gaseous AlHEt2, name: diethylhydridoaluminium by ωB97M-V//ωB97X-D3(BJ) (remark: not checked against measurements; the ion is at best metastable) → adiabatic electron affinity -0.01 eV, anion vertical detachment energy 0.67 eV
Si(001)-(2×1):H surface, apart from the reacting sites, reaction SiHCl* → Si* + HCl(g) (elimination from an adsorbed fragment; the group's Cl leaves with one of its own H atoms) bridging the two atoms of one dimer (Si and Si), lateral cell area of 2.36 nm² by transition-state theory on RPBE//r2SCAN+rVV10 (remark: not checked against measurements) → log10 of the rate constant of crossing the barrier in s⁻¹ (400 °C) -3.4, log10 of the rate constant of crossing the barrier in s⁻¹ (600 °C) 0.6, log10 of the rate constant of crossing the barrier in s⁻¹ (800 °C) 3.1, log10 of the rate constant of crossing the barrier in s⁻¹ (1000 °C) 4.8
CoAl [Pm-3m], C trapped at a vacancy of Al, C next to 4 Co and 1 Al, including the vacancy's formation, C taken from CH4 with release of H2, removed Al referred to the pure element by r2SCAN+rVV10 on rescaled r2SCAN geometries (remark: not checked against measurements; run without spin, though r2SCAN would give the crystal moments) → solution energy (without zero-point energy) 5.96 eV, solution energy (with zero-point energy from r2SCAN) 5.40 eV
clean Si(001)-(2×1), reaction SiH2Cl2(g) → SiHCl2* + H* (dissociative adsorption; SiHCl2 goes to the P atom and H to the Si atom) at the two atoms of one dimer (bare Si and bare P), lateral cell area of 2.36 nm² by RPBE//r2SCAN+rVV10 (remark: not checked against measurements) → adsorption energy before reaction (negative if bound) 0.21 eV, reaction energy (from the separated reactants to the product) -0.72 eV
gas-phase reaction HfCpCl3 + Si(OH)2(OSiH3)2 → Hf(OSi(OH)(OSiH3)2)CpCl2 + HCl, second reactant: a molecular model of a geminal silanol; surface modeled: silica by r2SCAN-D4//ωB97X-D3(BJ) (remark: not checked against measurements) → reaction enthalpy at 298 K -5.9 kJ/mol
single Co adatom on the Mo(110) surface whose outermost layer is one-quarter Ni by RPBE (remark: the same calculation in r2SCAN+rVV10 missed its lab check on metal adatoms; the added element's arrangement is assumed) → adsorption energy from the free atom (negative if bound) -3.917 eV
polar Pca2₁ phase of HfO₂ with 12.5 cat.% Lu and 12.5 cat.% Nb, fully relaxed, single Hf₂₄Lu₄Nb₄O₆₄ SQS by GGA-PBEsol (remark: not checked against measurements) → mean optical permittivity 5.34
Cu3Sn [P63/mmc] by r²SCAN → lattice constant a 5.5167 Å, lattice constant c 4.2626 Å
bilayer of WSSe (S-W-Se from the bottom) on WSSe (Se-W-S from the bottom) in AbA CbC stacking, atomic planes listed from the bottom, A/B/C for anions and a/b/c for cations by rev-vdW-DF2 (remark: not checked against measurements; sensitive to the choice of valence shells) → energy relative to AbA BaB stacking 12.40 meV per unit cell, interlayer spacing between the facing atomic planes 3.056 Å
amorphous In-Zn oxide (In:Zn = 1:3), 54 Zn atoms, defect-free, quenched sample 4 by r²SCAN (remark: not checked against measurements; a learned potential made the glass) → mean initial-state Zn 1s binding-energy shift (of the 45 bonded to 4 O, relative to the mean of all) 0.02 eV, mean initial-state Zn 1s binding-energy shift (of the 8 bonded to 5 O, relative to the mean of all) -0.24 eV
hydroxylated monoclinic ZrO2(-111), with 4.5 bridging OH per nm², surface Zr atom (bonded to 7 O, and to F of the adsorbate; 0.9 Å below the adsorbate-free surface's top heavy atom) beside reacted XeF2 (split into Xe (with no bond to the surface) and 2 × F (on Zr)), coverage 0.75 per nm² by r2SCAN ΔSCF on r2SCAN+rVV10 geometries (remark: its lab check passed, but had no case like this; other products may be lower; less sure for a transition metal in a compound) → core-level Zr 3d5/2 binding-energy shift (relative to the substrate's own line) 0.33 eV, initial-state part of the Zr 3d5/2 shift (relative to the substrate's own line) 0.04 eV, final-state (screening) part of the Zr 3d5/2 shift (relative to the substrate's own line) 0.29 eV
the gas-phase ion-pair formation e⁻ + SeH(vinyl) → SeH⁻ + C2H3⁺ + e⁻ by B2GP-PLYP-D3(BJ)//ωB97X-D3(BJ) (remark: not checked against measurements) → thermochemical threshold energy at 0 K 9.58 eV